First-principles data

GGA-PBE predicts that the (11-20) surface of Co2NiSi6 [P-3m1] (7.6 Å film) has a surface energy of 1.58 J/m².
DFT-LDA gives monoclinic O5TaV(010) surface [P21/m] (7.4 Å slab) (remark: doubtful: it includes the strain energy of another functional's geometry) a surface energy of 0.73 J/m².